Calculated properties

GaAl7N8 in Cm, Nb on Ga's site, an ordered alloy / DFT-HSE06 / distance from the Nb atom to its nearest neighbour, N (charge +2) 1.93 Å / displacement of the Nb atom from the lattice site (charge +2) 0.05 Å / distance from the Nb atom to its nearest neighbour, N (charge +1) 1.96 Å / displacement of the Nb atom from the lattice site (charge +1) 0.16 Å / distance from the Nb atom to its nearest neighbour, N (charge 0) 2.04 Å / displacement of the Nb atom from the lattice site (charge 0) 0.27 Å